Crystal	Symmetry	Case	Theory	Remark	Result
a-In-Ga-O (cation ratio In:Ga = 2:1)	-	Ga atom (bonded to 4 O; 3.67 Å from the defect) at interstitial H (charge -1; as H on metal; nearest metals In at 1.7 Å, In at 2.7 Å, In at 2.9 Å, In at 3.3 Å and In at 3.4 Å)	HSE06 on r²SCAN geometries	such values missed their lab check; a learned potential made the glass; usually not the lowest form at this charge; includes a lasting rearrangement of the glass	quadrupole coupling C_Q of ⁷¹Ga 15.9 MHz
reaction Al(N(CH3)2)2(Cp)* → Al(N(CH3)2)2* + (Cp)* on Al/Cu-terminated η2-CuAl(001) (axes b < c < a)	-	-	r²SCAN+rVV10//rev-vdW-DF2	the same calculation in rev-vdW-DF2 missed its lab check; an adsorbate's ring lies on the surface, and has nearly left its metal; the barrier may be too low, as DFT didn't follow the whole path	activation barrier from the adsorbed reactant 0.78 eV
α-cristobalite SiO2(101) with 4.9 single silanols per nm²	-	band of the Hf-O stretch of OH bonded to Hf (one mode per cell) at the reacting site before the step Hf-O-H* + Zr(NMe2)4 → Hf-O-Zr(NMe2)3* + HNMe2 (earlier: HfCl4 binds at O-H and loses Cl as HCl, then H2O replaces the grafted group's Cl with OH, releasing HCl (three times)), 1.6 nm² cell	rev-vdW-DF2	not checked against measurements; less sure, as it couples to atoms that were held	infrared intensity (per cell, field normal to the surface) 96 km/mol
Si-Si scission by HF(aq) (Si model cluster: Si(OH)3-SiH(SiH3)2)	-	3 further explicit waters, etchant at 1 mol/L, associative path	LC-ωPBE-D3(BJ)/SMD//B3LYP-D4	this method missed its lab check; in ωB97M-V/SMD it lies below a neighboring minimum, so is no barrier from that side	Gibbs energy of the third transition state relative to the separated reactants (H transfer, 25 °C) 49.6 kJ/mol
one Cd atom on a perfect, vacancy-free 1T-PtS2 ML sheet (freestanding)	-	at the transition state for passing through	r²SCAN+rVV10	the highest hop lies on one face, not in the crossing	distance from the sheet's mid-plane 1.74 Å; Bader charge of Cd 0.75 e; Hirshfeld moment of Cd 0.01 μB; net spin moment 0.0 μB; shortest Cd-S distance 2.36 Å; shortest Cd-Pt distance 2.71 Å
monoclinic zirconium(IV) oxide	P21/c, #14	complex formed by a F interstitial defect and Nb substituting for Zr, charge +1, spin 1/2, about C1 symmetry, nucleus: Zr with 7 O at 2.07 to 2.29 Å and 1 F at 2.25 Å, 2.22 Å from the atom with the most spin	HSE06	a lower, rearranged state exists; the isotropic part lacks core polarization	axial ⁹¹Zr hyperfine coupling b (A∥ = a + 2b) -1.46 MHz
Si-C bond rupture in the Si(OH)3-CF3 model cluster by HF2⁻(aq), representing a pristine or plasma-processed low-k film	-	3 further explicit waters, etchant at 1 mol/L, associative path	ωB97M-V/C-PCM//B3LYP-D4	this method missed its lab check	Gibbs energy barrier at 25 °C (largest rise from the reactants or any minimum reached first) 60.8 kJ/mol; log10 of the Eyring rate per bond in s⁻¹ (25 °C, 1 mol/L of etchant) 2.1
C_O+H near the a-SiO2/a-InGaZnO4 interface (model 2)	-	3.7 Å into the amorphous InGaZnO4 from interface 1	HISS	one site in one model; one charge is only metastable; the glass itself may hold the carrier; includes a wider rearrangement of the stack; an unsure charge correction; the same calculation in HSE06 missed its lab check	transition level above valence band of amorphous InGaZnO4 (+3/+2) 3.66 eV
carbon substituting for oxygen near the interface of amorphous HfO2 on amorphous InGa3Zn2O8	-	6.8 Å into the amorphous InGa3Zn2O8 from interface 2	HISS	one site in one model; one charge is only metastable; the glass itself may hold the carrier; includes a wider rearrangement of the stack; the same calculation in HSE06 missed its lab check	transition level above valence band of amorphous InGa3Zn2O8 (+2/+1) 4.66 eV
reactant complex of the gas-phase ligand exchange Co(tmeda)Cl2 + Al(C2H5)3 → Co(tmeda)(C2H5)Cl + Al(C2H5)2Cl	-	quartet; tmeda: tetramethylethylenediamine	ωB97X-D3(BJ)	-	entropy at 298 K and 1 bar relative to the separated reactants -197.9 J/(mol K); total Hirshfeld charge on the first reactant's atoms 0.34 e; net spin population on the first reactant's atoms 2.98
zinc blende gallium monophosphide	F-43m, #216	Nb substituting for Ga, net spin 1 μB at charge +1 and 2 μB at charge 0	HSE06	such barriers missed their lab check, and real ones can be far lower	Marcus capture barrier (hole capture at charge 0) 0.32 eV
loss of CO from W(CO)3(PH3) to give W(CO)2(PH3) in the gas phase	-	-	CCSD(T)//ωB97X-D3(BJ)	not checked against measurements	bond dissociation energy at 0 K 2.22 eV
reaction Ni(iPr-amd)2(g) + 5 Al(CH3CH(CH2)CH3)3(g) → NiAl3(s) + 2 Al(CH3CH(CH2)CH3)2(iPr-amd)(g) + 11 CH3C(CH2)CH3(g) + 11/2 H2(g)	-	iPr-amd: N,N'-diisopropylacetamidinate	rev-vdW-DF2	this method missed its lab check, putting depositions too far uphill	electronic reaction energy 1.55 eV; reaction free energy with each gas at 1 bar (200 °C) -8.60 eV; reaction free energy with each gas at 1 bar (300 °C) -10.39 eV; reaction free energy with each gas at 1 bar (400 °C) -12.19 eV
m-phase ZrO2 (P21/c) containing strontium at 6.25% and tungsten at 6.25% of all cations	-	stress-free, one quasi-random Zr28Sr2W2O64 cell	r2SCAN	not checked against measurements	mean optical permittivity 4.90
AlN(10-10), with one NH2 on each top Al and one H on each top N	-	reaction N-AlMeCl* + NH2 → N-AlMe(NH2)* + Cl (ligand's substitution by a radical; following N-H* + AlMe2Cl → N-AlMeCl* + CH4; the grafted Al is bonded to one N and one NH2 of the surface), 0.93 nm² cell	r²SCAN+rVV10	-	Al-N distance at the transition state (a bond that the reaction forms) 1.96 Å; Al-Cl distance at the transition state (a bond that the reaction breaks) 2.94 Å
the transition state of the gas-phase protolysis Ta(CH3)2Cl2I + HI → Ta(CH3)Cl2I2 + CH4	-	singlet path	ωB97X-D3(BJ)	-	Ta-C distance (breaking bond) 2.26 Å; Ta-C Mayer bond order (breaking bond) 0.87; H-I distance (breaking bond) 1.72 Å; H-I Mayer bond order (breaking bond) 0.69; Ta-I distance (forming bond) 3.21 Å; Ta-I Mayer bond order (forming bond) 0.36